Calculated properties

Crystal  Space group  System  Method  Remark  Result
(0 1 0) Zr3S surface  Cmcm, orthorhombic  S termination above 2 Zr  DFT (r2SCAN)  -  electron work function 3.6 eV
(1 1 0) Nb3B2 surface  P4/mbm, tetragonal  half a layer of Nb termination above Nb  DFT (r2SCAN)  -  azimuthally averaged tensile surface stress 3.0 N/m
SnGe7Te8  R3m  (01-15) surface, ending in Sn over 3 Ge, from the bulk band edges  r²SCAN+rVV10  -  ionisation energy 4.3 eV
CaO2  C2/c  N on O's site  r²SCAN with HSE06 band edges  -  charge-state transition level (+/0) referenced to the VBM 1.32 eV; charge-state transition level (+/0) under the CBM 3.99 eV; charge-state transition level (0/-) referenced to the VBM 2.98 eV; charge-state transition level (0/-) under the CBM 2.33 eV
LaAlO3  Cmcm  O vacancy, site 8f at 0 0.31 0.09  r²SCAN with HSE06 band edges  -  emission FWHM at room temperature for electron capture in charge state +2 0.75 eV
AgCu2TaSe4  P-42m, tetragonal  Cu monovacancy (V_{Cu}), in the growth regime where the defect forms most readily  r²SCAN+rVV10 with HSE06 band edges  -  formation energy at the VBM for charge state 0 1.03 eV; formation energy at the VBM for charge state -1 1.23 eV
DyP5  P21/m  (10-1) surface, ending in 2 P over DyP2, from the bulk band edges  DFT (r2SCAN)  4f levels left out  E_vac − E_CBM 5.3 eV
MgGeN2  Cm  C on N's site, site 2a at 0.2 0 0.09, in equilibrium with the phases into which the crystal would decompose  r²SCAN with HSE06 band edges  -  formation energy at the VBM for charge state +2 3.94 eV; formation energy at the VBM for charge state 0 3.15 eV; formation energy at the VBM for charge state -1 4.38 eV
(0 0 1) double perovskite Sr2GdSbO6 surface  -  O termination above 2 Sr, from the bulk band edges  DFT (r2SCAN)  -  E_vac − E_CBM -0.1 eV
TlBi2Cl7  P-1  (100) surface, ending in Cl over Tl (out of TlCl) and Cl, from the bulk band edges  r²SCAN+rVV10  -  ionisation energy 7.4 eV
4H-SiC  P6_3mc, hexagonal  N-Si pair (N_{i}–Si_{C})  hybrid DFT (HSE06)  Si_C–N_i can rearrange into a lower defect; N_i can rearrange into a lower defect  complex binding energy for (Si_{C}-N_{i})^{+} from Si_{C}^{0} + N_{i}^{+} (energy released on pairing) 1.55 eV; complex binding energy for (Si_{C}-N_{i})^{-} from Si_{C}^{0} + N_{i}^{-} (energy released on pairing) -0.03 eV
chalcopyrite BeSnAs2  I-42d, tetragonal  interstitial As (As_{i})  r²SCAN with HSE06 band edges  -  number of unpaired spins in charge state +2 1; number of unpaired spins in charge state +1 0.00; number of unpaired spins in charge state 0 1; number of unpaired spins in charge state -1 0.00
La2O(CN2)2  C2/c  (100) surface, ending in N over C, from the bulk band edges  DFT (r2SCAN)  -  ionisation energy 6.7 eV
WMoTe2Se2  P-6m2, hexagonal  Se monovacancy (V_{Se})  DD-RSH-CAM  further charges may be stable  charge-state transition level (0/-) referenced to the VBM 0.73 eV; charge-state transition level (0/-) under the CBM 0.31 eV
(0 0 1) AgCuHgGeS4 surface  I-4, tetragonal  half a layer of AgCu termination above 2 S, from the bulk band edges  hybrid DFT (HSE06)  -  ionisation energy 5.4 eV
xenotime TbPO4  -  substitutional S impurity at the O site (S_{O}), in the growth regime where the defect forms most readily  r²SCAN with HSE06 band edges  further charges may be stable  formation energy at the VBM for charge state -2 14.34 eV
GaAs  -  vacancy-assisted diffusion of substitutional Zn on Ga sites, charge state -4  hybrid DFT (HSE06)  The guest and the vacancy have formal charges of one sign, so they may repel, and be kept together only by the definition; this method missed its lab check  E_mig for diffusion in three dimensions 2.05 eV
InAl2P3  Cc, monoclinic  -  DFT (r2SCAN)  -  Al–P nearest-neighbor distance 2.36 Å; In–P nearest-neighbor distance 2.53 Å
(1 0 0) YCuAgIn surface  F-43m, cubic  half a layer of CuAg termination above YIn  DFT (r2SCAN)  -  shift of the outer Ag atoms toward the vacuum, relative to the slab midplane -0.13 Å; shift of the outer Cu atoms toward the vacuum, relative to the slab midplane -0.46 Å
CuPt-ordered GaAlAs2  R3m, rhombohedral  substitutional C impurity at the As site (C_{As}), 3a site (0, 0, 0.12), most favorable growth conditions for the defect  r²SCAN with HSE06 band edges  -  formation energy for EF in the middle of the band gap 1.09 eV
MgZnS2  P-4m2  Zn on S's site  r²SCAN with HSE06 band edges  further charges may be stable  charge-state transition level (2+/+) referenced to the VBM 2.07 eV; charge-state transition level (2+/+) under the CBM 1.74 eV; charge-state transition level (+/0) referenced to the VBM 2.49 eV; charge-state transition level (+/0) under the CBM 1.31 eV; charge-state transition level (0/-) referenced to the VBM 3.24 eV; charge-state transition level (0/-) under the CBM 0.56 eV
(2 2 1) cubic CsGeBr3 surface  -  half a layer of GeBr2 termination above CsBr, from the bulk band edges  hybrid DFT (HSE06)  -  ionisation energy 4.3 eV
Ag2Cr2TiSe6  P-31m, trigonal  neutral Cr monovacancy (V_{Cr}), at the Cr-rich extreme  DFT (r2SCAN)  -  unrelaxed E_form 3.68 eV
Sr2SeCl2  R-3m, rhombohedral  -  r²SCAN+rVV10  -  computed band gap 3.9 eV